Crystal & Space group & Case & Method & Remark & Relaxation energy (charge 0, from the geometry of charge -1) [eV] \\
\hline
monoclinic HfO$_2$ & No. 14 & Cu at the Hf position, N↑ − N↓ equivalent to 1 μB at q = 0 and 2 μB at q = -1, higher-lying local minimum at q = -1 & r²SCAN & the same atoms are lower as another defect; a lower electronic state was found; from an extrapolated curve; such values missed their lab check & 1.15 \\